Simulation summary

r2SCAN predicts that intermetallic Ti2WRu (P4/mmm) has a formation energy of -0.39 eV/atom.
MACE-MPA-0 (machine-learned potential) gives intermetallic HfCrAl4 (Pmma) a formation energy of -0.12 eV/atom.
HSE06 predicts that the zinc molybdenum oxide Zn2Mo3O8 (P63mc) (remark: doubtful: it includes the strain energy of another functional's geometry) has a formation energy of -1.78 eV/atom.
r2SCAN predicts that SrZrPd2 (P4/mmm) has a formation energy of -0.63 eV/atom.
r2SCAN gives Pb4ZnCdSn2Te8 (I4/mmm) a formation energy of -0.36 eV/atom.
rVV10 predicts that the zirconium vanadium telluride ZrVTe4 (P2/m) has a formation energy of -0.52 eV/atom.
PBEsol gives the lanthanum ruthenium germanide LaRu2Ge2 (I4/mmm) a formation energy of -0.68 eV/atom.
HSE06 predicts that the strontium iridium germanide SrIr2Ge2 (I4/mmm) (remark: doubtful: it includes the strain energy of another functional's geometry) has a formation energy of -0.76 eV/atom.